Calculated properties

Calculations on a substrate-free HfO2 film 6 cation layers thick, cut parallel to the (010) plane of the antipolar Pbca crystal (Miller indices referred to a 10.0 × 5.2 × 5.0 Å cell, 2 HF adsorbed per 50 Å² surface cell on each side) with LDA on r2SCAN+rVV10 geometries (remark: not checked against measurements) yield a surface formation energy (mean of both faces, relative to the crystal and free HF at 0 K) of 0.2 J m⁻², a relative energy ΔE taking the bulk m-phase (P21/c) and isolated HF at 0 K as zero of 69.2 meV per cation and a polymorph energy of the bulk from which the slab was cut, measured from the monoclinic (P21/c) bulk of 28.9 meV per cation.